Within optB88-vdW//rev-vdW-DF2, the reaction N2H4* → 2 NH2* on Ru(10-11) (remark: not checked against measurements) is found to have a ΔE of reaction with adsorbates at infinite separation of -2.13 eV.

breakdown of CH3C(CH)CH already adsorbed on molybdenum (321) into CH3CCH* and CH* was studied in rev-vdW-DF2 (remark: not checked against measurements), where its ΔE of reaction with adsorbates at infinite separation equals -0.48 eV.